r²SCAN predicts that MgTaOs2 [Fm-3m] has a volume of 15.3 Å³ per atom.

r²SCAN gives LiRhSe2 [R-3m] an energy of formation of -0.81 eV per atom.

r²SCAN gives MgZnMo3N5 [Pmm2] (NSP calculation) an energy of formation of -0.67 eV per atom.

r2SCAN+rVV10 with independent particles and HSE06's gap, where absorption reaches 1 per μm predicts that wurtzite indium(III) phosphide has a photon energy at which absorption reaches 1 per μm of 1.57 eV.

r2SCAN+rVV10 predicts that KAu4In4 [I4/m] has a density of 9.27 g/cm³, an energy above competing phases of 57 meV/atom, a cohesive energy of 3.21 eV/atom and a states at Fermi level of 0.19 per eV per atom.

at 0 K, r2SCAN predicts that Ba2NbO2F5 [Cc] has a largest clamped Pockels coefficient r of 11.21 pm/V, a clamped n³r in the best direction of 57.3 pm/V and a largest clamped n³r over the permittivity along the field of 3.26 pm/V.

r2SCAN, on the structure from HSE06 predicts that BaPtSe [Cmcm] has an electronic permittivity in r2SCAN of 8.95.

the Bethe-Salpeter equation (on r2SCAN's bands) predicts that Zn(BrO3)2 [P3] (gap: G0W0) has a binding energy of the lowest singlet exciton by the Bethe-Salpeter equation of 1.099 eV, a height of the first bright exciton above the lowest singlet of 153 meV, a total oscillator strength of the first bright exciton of 1.26 per nm³, a best-polarised oscillator strength of the first bright exciton of 1.9 per nm³ and a height of the lowest singlet exciton above the lowest triplet of 601.8 meV.

r²SCAN gives yttrium oxide iodide [P4/nmm] a density of 5.20 g/cm³, an energy above competing phases of -107 meV/atom and a cohesive energy of 5.75 eV/atom.

derived from HSE06 and from r2SCAN's bands fitted to HSE06's (with spin-orbit coupling) gives CaAl2Si2-type BaMg2As2 [P-3m1] (temperature: 300, bands: hse06, carriers: electrons, doping: 19) a calculated band gap with spin-orbit coupling of 1.57 eV.

r2SCAN+rVV10 gives SrBi2O4 [C2/m] an energy of formation of -1.90 eV per atom.

HSE predicts that Li2B5N5(BH4)2 [P1] has a calculated band gap of 5.89 eV.